DFT results

O5TaV (P2_1/m), (010) facet, 7.4 Å thick film by hybrid DFT (HSE06) -> computed electronic band gap 3.09 eV
Se2Sn3Te (P-3m1), (11-20) facet, 8.7 Å thick film by HSE06@PBE -> computed electronic band gap 1.15 eV
LiBaGaF6 (P312), neutral F vacancy, 27-atom cell by DFT-PBE -> mean radial shift ⟨Δr⟩ of the defect's first neighbours (negative if inward) 0.096 Å, maximum host-atom displacement Δr_max 0.323 Å
GeSe2Sn (Pmc2_1), ultrathin sheet, 1L by PBE0@PBE (remark: doubtful) -> electron affinity (EA) 3.17 eV